Y2ScAlO6 (space group R3, no. 146) by GGA-PBEsol → direction-averaged optical dielectric constant 4.427, directionally averaged long-wavelength refractive index 2.104, double refraction (ne − no) -0.061
Ca4As2Se (space group P-6m2, no. 187) by GGA-PBEsol (remark: doubtful) → direction-averaged optical dielectric constant 7.219